Simulation summary

| Formula | Symmetry | Case | Theory | Remark | Result | expt. |
|---|---|---|---|---|---|---|
| 2H-MoTe2 | P63/mmc | Sn on Mo's site | HSE06 hybrid DFT | a charge may not be stable | transition level above valence band (-1/-2) 1.09 eV; transition level below conduction band (-1/-2) 0.12 eV | - |
| an adatom of Ni on free-standing monolayer GeSe (puckered) | - | - | dielectric-dependent range-separated hybrid r²SCAN | an unsure charge correction; such values missed their lab check | transition level above valence band (-1/-2) 1.97 eV; transition level below conduction band (-1/-2) 0.68 eV; transition level relative to the vacuum level (-1/-2) -3.54 eV | - |
| MgZnO$_2$ | Pmc2$_1$, No. 26 | Si replacing O, an ordered alloy, on the 2a site with 2 Mg + 2 Zn neighbours at a mean 1.98 Å | r²SCAN with HSE06 band edges | an unsure finite-size correction; a charge may not be stable; the host's gap may be too narrow | transition level above valence band (+3/+2) 2.66 eV; transition level below conduction band (+3/+2) 1.20 eV | - |
| HfSiO$_4$ (hafnium orthosilicate) | I4$_1$/amd, No. 141 | B replacing Si paired with Ti replacing Hf, in its lowest form at each charge | DD-r²SCAN | the pair may not be bound; not checked against measurements | transition level above valence band (-2/-3) 7.21 eV; pressure coefficient of the transition level's height above the valence band (-2/-3) 47 meV/GPa; pressure coefficient of the transition level's depth below the conduction band (-2/-3) -23 meV/GPa | - |
| rutile stannic oxide | P4$_2$/mnm, No. 136 | Fe replacing Sn, net spin 3 μB at charge +1 and 4 μB at charge 0 | HISS | this method missed its lab check | transition level above valence band (+1/0) 0.76 eV; transition level below conduction band (+1/0) 3.29 eV | - |
| GaAlSb$_2$ | P$\bar{4}$m2, No. 115 | Mo replacing Al, an ordered alloy | HSE06 hybrid DFT | spin-orbit coupling matters here, and is left out; less sure for a partly filled d or f shell | transition level above valence band (+1/0) 0.49 eV; transition level below conduction band (+1/0) 0.60 eV; transition level above valence band (0/-1) 0.90 eV; transition level below conduction band (0/-1) 0.19 eV | - |
| 4H-carborundum | P6$_3$mc, No. 186 | Mg replacing Si paired with P replacing Si, in its lowest form at each charge | r2SCAN meta-GGA | not checked against measurements | transition level above valence band (+1/0) 0.10 eV; pressure coefficient of the transition level's height above the valence band (+1/0) 0 meV/GPa; pressure coefficient of the transition level's depth below the conduction band (+1/0) 2 meV/GPa | - |
| InAl$_7$N$_8$ | Cm, No. 8 | Re replacing Al, an ordered alloy, on the 4b site with 4 N neighbours at a mean 1.90 Å | DD-RSH-CAM | spin-orbit coupling matters here, and is left out; less sure for a partly filled d or f shell | transition level above valence band (+4/+3) 0.49 eV; transition level below conduction band (+4/+3) 4.73 eV; transition level above valence band (+3/+2) 0.97 eV; transition level below conduction band (+3/+2) 4.24 eV; transition level above valence band (+2/+1) 2.73 eV; transition level below conduction band (+2/+1) 2.49 eV | - |
| zinc-blende boron monophosphide | - | Rh replacing B | G0W0 from r²SCAN + r²SCAN relaxation energies | less sure for a partly filled d or f shell; a charge may not be stable; not converged with the cell's size; not checked against measurements | transition level above valence band (0/-1) 1.87 eV | - |
| baddeleyite-type hafnium dioxide | - | Nb replacing Hf paired with Si replacing Hf, net spin 1 μB at charge 0 and 2 μB at charge -1, in a metastable form at charge 0 | HSE06 hybrid DFT | - | transition level above valence band (0/-1) 4.35 eV; transition level below conduction band (0/-1) 1.37 eV | - |
| Ga$_7$AlAs$_8$ | F$\bar{4}$3m, No. 216 | Ta replacing Ga, an ordered alloy, on the 4a site with 4 As neighbours at a mean 2.46 Å | DD-RSH-CAM | spin-orbit coupling matters here, and is left out; less sure for a partly filled d or f shell | transition level above valence band (+1/0) 0.64 eV; transition level below conduction band (+1/0) 1.07 eV | - |
| GaP (gallium(III) phosphide) | - | Ti replacing Ga, net spin 1 μB at charge 0 and 2 μB at charge -1 | r2SCAN meta-GGA | this method missed its lab check | transition level above valence band (0/-1) 1.27 eV; transition level below conduction band (0/-1) 0.58 eV | GaP (F-43m): defect level below the conduction band = 0.5 eV (for Ti, acceptor, substitutional, DLTS and DLOS), defect level below the conduction band = 0.5 eV (for Ti, acceptor) |
| an extra Ni atom in amorphous SiOₓ with x = 1.75 | - | mean over cells' lowest sites | DD-PBE0 on r²SCAN geometries | not checked against measurements; the glass is a bond-switching model; charge or spin leaves the guest in some cells; an electronic state is unsure | transition level above valence band (+3/+2) 0.67 eV | - |
| bixbyite dysprosium(III) oxide | - | Ba replacing Dy, on the 8a site with 6 O neighbours at a mean 2.28 Å | DD-RSH-CAM | the host's gap may be too wide; this method missed its lab check; 4f levels left out | transition level above valence band (+1/-1) 1.83 eV; transition level below conduction band (+1/-1) 4.89 eV | - |
| wurtzite ZnO | P63mc | Au on Zn's site, in its lowest form at each charge | DD-r²SCAN | not checked against measurements | transition level above valence band (+1/0) 1.28 eV; pressure coefficient of the transition level's height above the valence band (+1/0) -28 meV/GPa; pressure coefficient of the transition level's depth below the conduction band (+1/0) 43 meV/GPa | - |
| InAl3P4 | P-43m | Nb on Al's site, an ordered alloy | HSE06 hybrid DFT | less sure for a partly filled d or f shell; a charge may not be stable; the host's gap may be too narrow | transition level above valence band (+2/+1) 0.25 eV; transition level below conduction band (+2/+1) 2.15 eV; transition level above valence band (0/-1) 2.31 eV; transition level below conduction band (0/-1) 0.09 eV | - |
| CH on Se's site in free-standing monolayer PdSe2 (pentagonal) | - | - | r²SCAN+rVV10 + spin-orbit coupling | such values missed their lab check | transition level above valence band (+1/0) -0.21 eV; transition level below conduction band (+1/0) 1.82 eV; transition level relative to the vacuum level (+1/0) -5.82 eV; transition level above valence band (0/-1) 0.64 eV; transition level below conduction band (0/-1) 0.97 eV; transition level relative to the vacuum level (0/-1) -4.97 eV | - |
| Si (elemental silicon) | - | substitutional Te paired with interstitial O, net spin 0 μB at charge +2 and 1 μB at charge +1 | HSE06 hybrid DFT | - | transition level above valence band (+2/+1) 0.77 eV; transition level below conduction band (+2/+1) 0.37 eV | - |
| ZrSiO$_4$ (zirconium orthosilicate) | I4$_1$/amd, No. 141 | Pt replacing Si | G0W0 from r²SCAN + r²SCAN relaxation energies | spin-orbit coupling matters here, and is left out; less sure for a partly filled d or f shell; a charge may not be stable; the host's gap may be too narrow; not converged with the cell's size; not checked against measurements | transition level above valence band (-2/-3) 5.34 eV | - |
| an extra Ta atom in amorphous Si3N4 | - | mean over cells' lowest sites | PBEsol on r²SCAN geometries | not checked against measurements; a learned potential made the glass; the guest binds to a flaw of the glass in some cells | transition level above valence band (+3/+2) 0.58 eV; transition level above valence band (+2/+1) 0.66 eV | - |
| rutile TiO2 | P42/mnm | Ir on Ti's site, net spin 2 μB at charge +1 and 1 μB at charge 0 | HISS | depends on the cell's size; this method missed its lab check | transition level above valence band (+1/0) 1.87 eV; transition level below conduction band (+1/0) 2.29 eV | - |
| Al on Ge's site in free-standing monolayer GeS (puckered) | - | - | HSE06 hybrid DFT | such values missed their lab check | transition level above valence band (+1/0) 1.00 eV; transition level below conduction band (+1/0) 1.46 eV; transition level relative to the vacuum level (+1/0) -4.59 eV; transition level above valence band (0/-1) 1.74 eV; transition level below conduction band (0/-1) 0.71 eV; transition level relative to the vacuum level (0/-1) -3.85 eV | - |
| W adatom on freestanding 1L-WSe$_2$ (2H, biaxial strain ε = +4%) | - | - | r²SCAN+rVV10 | the adatom has sunk in, nearly as a split interstitial; the same atoms are lower as another defect; such values missed their lab check | transition level above valence band (+1/0) 0.02 eV; transition level below conduction band (+1/0) 1.10 eV; transition level relative to the vacuum level (+1/0) -5.38 eV | - |
| β-trisilicon tetranitride | - | Y replacing Si | DD-RSH-CAM | the carriers may be the host's own; a charge may not be stable; this method missed its lab check | transition level above valence band (-1/-3) 6.36 eV; transition level below conduction band (-1/-3) 0.51 eV | - |
| MgO | Fm-3m | Pd on Mg's site, net spin 1 μB at charge +1 and 2 μB at charge 0 | HSE06 hybrid DFT | - | transition level above valence band (+1/0) 2.24 eV; transition level below conduction band (+1/0) 4.30 eV | - |
| bixbyite yttrium(III) oxide | - | vanadium replacing Y, in its lowest form at each charge | HSE06 hybrid DFT | not checked against measurements | transition level above valence band (0/-1) 4.12 eV; pressure coefficient of the transition level's height above the valence band (0/-1) 46 meV/GPa; pressure coefficient of the transition level's depth below the conduction band (0/-1) -17 meV/GPa | - |
| luzonite Ga$_3$AlAs$_4$ | P$\bar{4}$3m, No. 215 | Sr replacing Ga, an ordered alloy | DD-RSH-CAM | a lower state may be missing; this method missed its lab check | transition level above valence band (0/-1) 0.52 eV; transition level below conduction band (0/-1) 1.38 eV | - |
| Ge$_4$Se$_3$S | P$\bar{1}$, No. 2 | interstitial Ru, an ordered alloy | G0W0 from r²SCAN + r²SCAN+rVV10 relaxation energies | a lower state may be missing; less sure for a partly filled d or f shell; a charge may not be stable; not converged with the cell's size; not checked against measurements | transition level above valence band (+2/+1) 0.60 eV; transition level above valence band (+1/0) 0.65 eV; transition level above valence band (0/-1) 0.92 eV; transition level above valence band (-1/-2) 0.96 eV | - |
| substitutional Pb on the Ga site in freestanding GaSe monolayer | - | - | r²SCAN+rVV10 + spin-orbit coupling | such values missed their lab check | transition level above valence band (+1/0) 1.18 eV; transition level below conduction band (+1/0) 1.39 eV; transition level relative to the vacuum level (+1/0) -4.88 eV; transition level above valence band (0/-1) 1.85 eV; transition level below conduction band (0/-1) 0.72 eV; transition level relative to the vacuum level (0/-1) -4.21 eV | - |
| substitutional Al–S vacancy complex, with Al at the W site, in freestanding monolayer 2H-WS$_2$ | - | - | dielectric-dependent range-separated hybrid r²SCAN | such values missed their lab check | transition level above valence band (+1/0) 0.46 eV; transition level below conduction band (+1/0) 2.47 eV; transition level relative to the vacuum level (+1/0) -5.97 eV; transition level above valence band (0/-1) 1.51 eV; transition level below conduction band (0/-1) 1.42 eV; transition level relative to the vacuum level (0/-1) -4.92 eV | - |
| InAlP2 | P-4m2 | interstitial W | HSE06 hybrid DFT | a lower state may be missing; spin-orbit coupling matters here, and is left out; less sure for a partly filled d or f shell; a charge may not be stable; this method missed its lab check | transition level above valence band (+3/+2) 0.19 eV; transition level below conduction band (+3/+2) 2.08 eV | - |
| Y atom dissolved interstitially in amorphous SiOCN with 11% H content | - | mean over cells' lowest sites | HSE06 on r²SCAN geometries | not checked against measurements; the glass is a bond-switching model | transition level above valence band (+3/+1) 1.67 eV | - |